Simulation summary

With r²SCAN, we obtain for FeNi5Pd12 (Cmmm) an average QTAIM charge of Fe of 0.83 e, an average QTAIM charge of Ni of 0.31 e and an average QTAIM charge of Pd of -0.20 e.
Calculations on Ag$_6$SrP$_2$ (P4/mmm, #123) with r²SCAN (remark: metallic, and in good metals electrons carry most of the heat) yield a ratio of bulk modulus to shear modulus of 2.81, a speed of longitudinal sound waves of 3.97 km s⁻¹, a shear sound velocity of 1.95 km s⁻¹, an average sound velocity of 2.19 km s⁻¹, a Θ$_D$ of 245 K and a κ$_{min}$ of 0.62 W m⁻¹ K⁻¹.